Task: estimate the PBEsol result for HfTiAg2 (space group P4mm) (remark: without LO-TO splitting).
Answer: highest-frequency Γ mode without LO–TO splitting 249 cm-1